[MACE-MPA-0 (machine-learned potential)] trigonal Sn₂Ge₅Si₅ (P3m1, no. 156) (remark: without LO-TO splitting): highest Γ-point phonon frequency = 387 1/cm
[GGA-PBE] rock-salt NbC (Fm-3m) (remark: without LO-TO splitting): highest Γ-point phonon frequency = 521 1/cm [experiment: zone-centre TO phonon = 17 THz (zone-centre optical mode, TO and LO not distinguished)]